ZrTiIr (Imma), (110) surface / r2SCAN / specific surface energy 2.4 J/m²
cubic AgSe2 (silver selenide) (Pa-3, No. 205) / r2SCAN / compression modulus 57 GPa
zinc-blende CdS (F-43m) / HSE06 with spin-orbit coupling where it matters, at 300 K / HSE06 hole DOS mass 1.62 mₑ
orthorhombic strontium metaplumbate / r2SCAN / compression modulus 124 GPa